DFT results

LaRhTeO6 [P-31c], holes / HSE06 + spin-orbit coupling (remark: The holes are so heavy that they may hop rather than move in bands, which the calculation assumes) / Seebeck coefficient S at T = 600 K and doping concentration 1e+18 cm⁻³ 863 uV/K / Seebeck coefficient S at T = 600 K and doping concentration 1e+19 cm⁻³ 664 uV/K / Seebeck coefficient S at T = 600 K and doping concentration 1e+20 cm⁻³ 466 uV/K / Seebeck coefficient S at T = 600 K and doping concentration 1e+21 cm⁻³ 266 uV/K
BiMgO$_3$ [P2$_1$/c], holes / r²SCAN + spin-orbit coupling / Seebeck coefficient S at T = 600 K and doping concentration 1e+18 cm⁻³ 746 uV/K / Seebeck coefficient S at T = 600 K and doping concentration 1e+19 cm⁻³ 548 uV/K / Seebeck coefficient S at T = 600 K and doping concentration 1e+20 cm⁻³ 350 uV/K / Seebeck coefficient S at T = 600 K and doping concentration 1e+21 cm⁻³ 158 uV/K
BaAg2GeSe4 [I222], electrons / r²SCAN + spin-orbit coupling (remark: The undoped crystal's own electrons and holes change the coefficient by 10 μV/K or more up to 10¹⁸ per cm³ at 600 K and up to 10¹⁹ at 900 K, and the second set's often at heavier doping and lower temperature too. Those values hang on the gap, and on giving electrons and holes the same relaxation time. r2SCAN usually makes a gap too narrow. HSE06 gives these bands a gap of 0.93 eV) / Seebeck coefficient S at T = 600 K and doping concentration 1e+18 cm⁻³ -376 uV/K / Seebeck coefficient S at T = 600 K and doping concentration 1e+19 cm⁻³ -308 uV/K / Seebeck coefficient S at T = 600 K and doping concentration 1e+20 cm⁻³ -141 uV/K / Seebeck coefficient S at T = 600 K and doping concentration 1e+21 cm⁻³ -63 uV/K
Ba3GeO4 [Pmn21], electrons / HSE06 + spin-orbit coupling / Seebeck coefficient S at T = 600 K and doping concentration 1e+18 cm⁻³ -705 uV/K / Seebeck coefficient S at T = 600 K and doping concentration 1e+19 cm⁻³ -507 uV/K / Seebeck coefficient S at T = 600 K and doping concentration 1e+20 cm⁻³ -313 uV/K / Seebeck coefficient S at T = 600 K and doping concentration 1e+21 cm⁻³ -144 uV/K
ZrSn$_2$O$_6$ [P-31m], holes / HSE06 + spin-orbit coupling / Seebeck coefficient S at T = 600 K and doping concentration 1e+18 cm⁻³ 819 uV/K / Seebeck coefficient S at T = 600 K and doping concentration 1e+19 cm⁻³ 620 uV/K / Seebeck coefficient S at T = 600 K and doping concentration 1e+20 cm⁻³ 423 uV/K / Seebeck coefficient S at T = 600 K and doping concentration 1e+21 cm⁻³ 230 uV/K
BiScSe$_3$ [P2$_1$/m], electrons / r²SCAN + spin-orbit coupling (remark: The undoped crystal's own electrons and holes change the coefficient by 10 μV/K or more up to 10¹⁸ per cm³ at 600 K and up to 10¹⁹ at 900 K, and the second set's often at heavier doping and lower temperature too. Those values hang on the gap, and on giving electrons and holes the same relaxation time. r2SCAN usually makes a gap too narrow. HSE06 gives these bands a gap of 0.84 eV) / Seebeck coefficient S at T = 600 K and doping concentration 1e+18 cm⁻³ -518 uV/K / Seebeck coefficient S at T = 600 K and doping concentration 1e+19 cm⁻³ -347 uV/K / Seebeck coefficient S at T = 600 K and doping concentration 1e+20 cm⁻³ -167 uV/K / Seebeck coefficient S at T = 600 K and doping concentration 1e+21 cm⁻³ -39 uV/K
KSc2F7 [Cmmm], holes / r²SCAN + spin-orbit coupling (remark: The holes are so heavy that they may hop rather than move in bands, which the calculation assumes) / Seebeck coefficient S at T = 600 K and doping concentration 1e+18 cm⁻³ 900 uV/K / Seebeck coefficient S at T = 600 K and doping concentration 1e+19 cm⁻³ 702 uV/K / Seebeck coefficient S at T = 600 K and doping concentration 1e+20 cm⁻³ 503 uV/K / Seebeck coefficient S at T = 600 K and doping concentration 1e+21 cm⁻³ 305 uV/K
SrYAgTe$_2$S [Cmcm], electrons / HSE06 + spin-orbit coupling / Seebeck coefficient S at T = 600 K and doping concentration 1e+18 cm⁻³ -506 uV/K / Seebeck coefficient S at T = 600 K and doping concentration 1e+19 cm⁻³ -310 uV/K / Seebeck coefficient S at T = 600 K and doping concentration 1e+20 cm⁻³ -137 uV/K / Seebeck coefficient S at T = 600 K and doping concentration 1e+21 cm⁻³ -47 uV/K
Ca4MgAl2Si3O14 [P1], electrons / r²SCAN + spin-orbit coupling / Seebeck coefficient S at T = 600 K and doping concentration 1e+18 cm⁻³ -490 uV/K / Seebeck coefficient S at T = 600 K and doping concentration 1e+19 cm⁻³ -295 uV/K / Seebeck coefficient S at T = 600 K and doping concentration 1e+20 cm⁻³ -122 uV/K
BaSrTiO$_4$ [I4mm], electrons / r²SCAN + spin-orbit coupling / Seebeck coefficient S at T = 600 K and doping concentration 1e+18 cm⁻³ -605 uV/K / Seebeck coefficient S at T = 600 K and doping concentration 1e+19 cm⁻³ -407 uV/K / Seebeck coefficient S at T = 600 K and doping concentration 1e+20 cm⁻³ -209 uV/K / Seebeck coefficient S at T = 600 K and doping concentration 1e+21 cm⁻³ -43 uV/K
LuCuSn [P63mc], electrons / HSE06 + spin-orbit coupling / Seebeck coefficient S at T = 600 K and doping concentration 1e+18 cm⁻³ -18 uV/K / Seebeck coefficient S at T = 600 K and doping concentration 1e+19 cm⁻³ -18 uV/K / Seebeck coefficient S at T = 600 K and doping concentration 1e+20 cm⁻³ -18 uV/K / Seebeck coefficient S at T = 600 K and doping concentration 1e+21 cm⁻³ -17 uV/K
ordered BaTe$_{0.5}$Se$_{2.5}$ [Cm], electrons / r²SCAN + spin-orbit coupling (remark: The undoped crystal's own electrons and holes change the coefficient by 10 μV/K or more up to 10¹⁸ per cm³ at 600 K and up to 10¹⁹ at 900 K, and the second set's often at heavier doping and lower temperature too. Those values hang on the gap, and on giving electrons and holes the same relaxation time. r2SCAN usually makes a gap too narrow. HSE06 gives these bands a gap of 0.99 eV) / Seebeck coefficient S at T = 600 K and doping concentration 1e+18 cm⁻³ -506 uV/K / Seebeck coefficient S at T = 600 K and doping concentration 1e+19 cm⁻³ -338 uV/K / Seebeck coefficient S at T = 600 K and doping concentration 1e+20 cm⁻³ -179 uV/K / Seebeck coefficient S at T = 600 K and doping concentration 1e+21 cm⁻³ -93 uV/K
mohite (dicopper tin trisulfide), electrons / HSE06 + spin-orbit coupling / Seebeck coefficient S at T = 600 K and doping concentration 1e+18 cm⁻³ -323 uV/K / Seebeck coefficient S at T = 600 K and doping concentration 1e+19 cm⁻³ -155 uV/K / Seebeck coefficient S at T = 600 K and doping concentration 1e+20 cm⁻³ -63 uV/K
low-cristobalite AlPO4 [C2221], holes / HSE06 + spin-orbit coupling / Seebeck coefficient S at T = 600 K and doping concentration 1e+18 cm⁻³ 776 uV/K / Seebeck coefficient S at T = 600 K and doping concentration 1e+19 cm⁻³ 578 uV/K / Seebeck coefficient S at T = 600 K and doping concentration 1e+20 cm⁻³ 383 uV/K / Seebeck coefficient S at T = 600 K and doping concentration 1e+21 cm⁻³ 207 uV/K
Ti$_3$O$_3$N$_2$ [Cm], holes / HSE06 + spin-orbit coupling / Seebeck coefficient S at T = 600 K and doping concentration 1e+18 cm⁻³ 748 uV/K / Seebeck coefficient S at T = 600 K and doping concentration 1e+19 cm⁻³ 550 uV/K / Seebeck coefficient S at T = 600 K and doping concentration 1e+20 cm⁻³ 356 uV/K / Seebeck coefficient S at T = 600 K and doping concentration 1e+21 cm⁻³ 184 uV/K
Bi$_4$V$_2$O$_{11}$ [Cm], holes / r²SCAN + spin-orbit coupling / Seebeck coefficient S at T = 600 K and doping concentration 1e+18 cm⁻³ 692 uV/K / Seebeck coefficient S at T = 600 K and doping concentration 1e+19 cm⁻³ 494 uV/K / Seebeck coefficient S at T = 600 K and doping concentration 1e+20 cm⁻³ 297 uV/K / Seebeck coefficient S at T = 600 K and doping concentration 1e+21 cm⁻³ 114 uV/K
BaTe2 [I4/mcm], electrons / r²SCAN + spin-orbit coupling (remark: The undoped crystal's own electrons and holes change the coefficient by 10 μV/K or more up to 10¹⁸ per cm³ at 600 K and up to 10¹⁹ at 900 K, and the second set's often at heavier doping and lower temperature too. Those values hang on the gap, and on giving electrons and holes the same relaxation time. r2SCAN usually makes a gap too narrow. HSE06 gives these bands a gap of 1.06 eV) / Seebeck coefficient S at T = 600 K and doping concentration 1e+18 cm⁻³ -673 uV/K / Seebeck coefficient S at T = 600 K and doping concentration 1e+19 cm⁻³ -492 uV/K / Seebeck coefficient S at T = 600 K and doping concentration 1e+20 cm⁻³ -299 uV/K / Seebeck coefficient S at T = 600 K and doping concentration 1e+21 cm⁻³ -136 uV/K
Cd$_3$Zn$_2$TeSe$_4$ [Imm2], holes / HSE06 + spin-orbit coupling / Seebeck coefficient S at T = 600 K and doping concentration 1e+18 cm⁻³ 568 uV/K / Seebeck coefficient S at T = 600 K and doping concentration 1e+19 cm⁻³ 370 uV/K / Seebeck coefficient S at T = 600 K and doping concentration 1e+20 cm⁻³ 174 uV/K / Seebeck coefficient S at T = 600 K and doping concentration 1e+21 cm⁻³ 31 uV/K
stannous sulfide [Cmc2$_1$], electrons / HSE06 + spin-orbit coupling / Seebeck coefficient S at T = 600 K and doping concentration 1e+18 cm⁻³ -504 uV/K / Seebeck coefficient S at T = 600 K and doping concentration 1e+19 cm⁻³ -312 uV/K / Seebeck coefficient S at T = 600 K and doping concentration 1e+20 cm⁻³ -162 uV/K / Seebeck coefficient S at T = 600 K and doping concentration 1e+21 cm⁻³ -79 uV/K
thallium iodate [R3m], holes / HSE06 + spin-orbit coupling / Seebeck coefficient S at T = 600 K and doping concentration 1e+18 cm⁻³ 635 uV/K / Seebeck coefficient S at T = 600 K and doping concentration 1e+19 cm⁻³ 438 uV/K / Seebeck coefficient S at T = 600 K and doping concentration 1e+20 cm⁻³ 249 uV/K / Seebeck coefficient S at T = 600 K and doping concentration 1e+21 cm⁻³ 134 uV/K
WAl$_5$ [P6$_3$22], holes / HSE06 + spin-orbit coupling / Seebeck coefficient S at T = 600 K and doping concentration 1e+18 cm⁻³ 0 uV/K / Seebeck coefficient S at T = 600 K and doping concentration 1e+19 cm⁻³ 0 uV/K / Seebeck coefficient S at T = 600 K and doping concentration 1e+20 cm⁻³ 0 uV/K / Seebeck coefficient S at T = 600 K and doping concentration 1e+21 cm⁻³ 0 uV/K
K3Ta(O2)4 [I-42m], holes / HSE06 + spin-orbit coupling (remark: The holes are so heavy that they may hop rather than move in bands, which the calculation assumes) / Seebeck coefficient S at T = 600 K and doping concentration 1e+18 cm⁻³ 797 uV/K / Seebeck coefficient S at T = 600 K and doping concentration 1e+19 cm⁻³ 598 uV/K / Seebeck coefficient S at T = 600 K and doping concentration 1e+20 cm⁻³ 400 uV/K / Seebeck coefficient S at T = 600 K and doping concentration 1e+21 cm⁻³ 202 uV/K
Zr$_2$FePdBi$_2$ [I-42d], holes / r²SCAN + spin-orbit coupling (remark: The undoped crystal's own electrons and holes change the coefficient by 10 μV/K or more up to 10¹⁸ per cm³ at 600 K and up to 10¹⁹ at 900 K, and the second set's often at heavier doping and lower temperature too. Those values, of which some even have their sign reversed, hang on the gap, and on giving electrons and holes the same relaxation time. HSE06 gives these bands a gap of 1.00 eV) / Seebeck coefficient S at T = 600 K and doping concentration 1e+18 cm⁻³ 667 uV/K / Seebeck coefficient S at T = 600 K and doping concentration 1e+19 cm⁻³ 586 uV/K / Seebeck coefficient S at T = 600 K and doping concentration 1e+20 cm⁻³ 390 uV/K / Seebeck coefficient S at T = 600 K and doping concentration 1e+21 cm⁻³ 200 uV/K
ordered ZrSe$_{0.5}$S$_{1.5}$ [Pmn2$_1$], holes / r²SCAN + spin-orbit coupling (remark: The undoped crystal's own electrons and holes change the coefficient by 10 μV/K or more up to 10¹⁸ per cm³ at 900 K, and the second set's often at heavier doping and lower temperature too. Those values hang on the gap, and on giving electrons and holes the same relaxation time. r2SCAN usually makes a gap too narrow. HSE06 gives these bands a gap of 1.45 eV) / Seebeck coefficient S at T = 600 K and doping concentration 1e+18 cm⁻³ 643 uV/K / Seebeck coefficient S at T = 600 K and doping concentration 1e+19 cm⁻³ 445 uV/K / Seebeck coefficient S at T = 600 K and doping concentration 1e+20 cm⁻³ 256 uV/K / Seebeck coefficient S at T = 600 K and doping concentration 1e+21 cm⁻³ 92 uV/K
tetragonal strontium hafnium oxide, holes / r²SCAN + spin-orbit coupling / Seebeck coefficient S at T = 600 K and doping concentration 1e+18 cm⁻³ 831 uV/K / Seebeck coefficient S at T = 600 K and doping concentration 1e+19 cm⁻³ 633 uV/K / Seebeck coefficient S at T = 600 K and doping concentration 1e+20 cm⁻³ 436 uV/K / Seebeck coefficient S at T = 600 K and doping concentration 1e+21 cm⁻³ 244 uV/K
Sr$_2$ScAlO$_5$ [Ima2], electrons / r²SCAN + spin-orbit coupling / Seebeck coefficient S at T = 600 K and doping concentration 1e+18 cm⁻³ -508 uV/K / Seebeck coefficient S at T = 600 K and doping concentration 1e+19 cm⁻³ -312 uV/K / Seebeck coefficient S at T = 600 K and doping concentration 1e+20 cm⁻³ -136 uV/K
cubic perovskite calcium titanium trioxide, holes / r²SCAN + spin-orbit coupling / Seebeck coefficient S at T = 600 K and doping concentration 1e+18 cm⁻³ 798 uV/K / Seebeck coefficient S at T = 600 K and doping concentration 1e+19 cm⁻³ 600 uV/K / Seebeck coefficient S at T = 600 K and doping concentration 1e+20 cm⁻³ 402 uV/K / Seebeck coefficient S at T = 600 K and doping concentration 1e+21 cm⁻³ 210 uV/K
MgHg$_2$Cd$_2$Te$_5$ [I-4m2], electrons / HSE06 + spin-orbit coupling / Seebeck coefficient S at T = 600 K and doping concentration 1e+18 cm⁻³ -273 uV/K / Seebeck coefficient S at T = 600 K and doping concentration 1e+19 cm⁻³ -113 uV/K
Ca$_2$ZnWN$_4$ [Pmn2$_1$], holes / HSE06 + spin-orbit coupling / Seebeck coefficient S at T = 600 K and doping concentration 1e+18 cm⁻³ 823 uV/K / Seebeck coefficient S at T = 600 K and doping concentration 1e+19 cm⁻³ 625 uV/K / Seebeck coefficient S at T = 600 K and doping concentration 1e+20 cm⁻³ 427 uV/K / Seebeck coefficient S at T = 600 K and doping concentration 1e+21 cm⁻³ 232 uV/K
ZrAsO$_4$ [Cm], holes / HSE06 + spin-orbit coupling / Seebeck coefficient S at T = 600 K and doping concentration 1e+18 cm⁻³ 771 uV/K / Seebeck coefficient S at T = 600 K and doping concentration 1e+19 cm⁻³ 572 uV/K / Seebeck coefficient S at T = 600 K and doping concentration 1e+20 cm⁻³ 374 uV/K / Seebeck coefficient S at T = 600 K and doping concentration 1e+21 cm⁻³ 176 uV/K
ordered Ge$_{0.5}$Si$_{0.5}$S$_2$ [I-4], electrons / HSE06 + spin-orbit coupling / Seebeck coefficient S at T = 600 K and doping concentration 1e+18 cm⁻³ -599 uV/K / Seebeck coefficient S at T = 600 K and doping concentration 1e+19 cm⁻³ -402 uV/K / Seebeck coefficient S at T = 600 K and doping concentration 1e+20 cm⁻³ -213 uV/K / Seebeck coefficient S at T = 600 K and doping concentration 1e+21 cm⁻³ -83 uV/K
MoTe$_4$Br [P-1], holes / r²SCAN + spin-orbit coupling (remark: The undoped crystal's own electrons and holes change the coefficient by 10 μV/K or more up to 10¹⁹ per cm³ at 900 K, and the second set's often at heavier doping and lower temperature too. Those values, of which some even have their sign reversed, hang on the gap, and on giving electrons and holes the same relaxation time. r2SCAN usually makes a gap too narrow. HSE06 gives these bands a gap of 1.29 eV) / Seebeck coefficient S at T = 600 K and doping concentration 1e+18 cm⁻³ 670 uV/K / Seebeck coefficient S at T = 600 K and doping concentration 1e+19 cm⁻³ 475 uV/K / Seebeck coefficient S at T = 600 K and doping concentration 1e+20 cm⁻³ 278 uV/K / Seebeck coefficient S at T = 600 K and doping concentration 1e+21 cm⁻³ 96 uV/K